Simulation summary

According to PBEsol, orthorhombic Cs5NaH4F2 (Cmmm) (remark: doubtful: the cell and its end members may not have kept one structure) has a mixing energy relative to Cs3H2F and Na3H2F in the I4/mmm structure of 47.05 meV atom⁻¹.
At the r²SCAN level, orthorhombic CsNa5H4F2 (Cmmm) (remark: doubtful: the cell and its end members may not have kept one structure) shows a mixing energy relative to Cs3H2F and Na3H2F in the I4/mmm structure of 135.3 meV atom⁻¹.
According to r²SCAN, Cs3Na3H4F2 (Amm2) (remark: doubtful: the cell and its end members may not have kept one structure) has a mixing energy relative to Cs3H2F and Na3H2F in the I4/mmm structure of 139.3 meV atom⁻¹.